Simulation summary

| Formula | Space group | Theory | Plasma energy ħω_p [eV] | Root-mean-square Fermi velocity [×10⁵ m/s] | ρ_0 × λ [×10⁻¹⁶ Ω m²] | Lowest plasma frequency ω_p [eV] | Maximum plasma frequency [eV] | Product of resistivity and electron mean free path along the most favourable axis [×10⁻¹⁶ Ω m²] |
|---|---|---|---|---|---|---|---|---|
| Y3Cu7Al2 | R-3m | r²SCAN | 4.02 | 3.99 | 12.8 | 3.50 | 4.25 | 11.4 |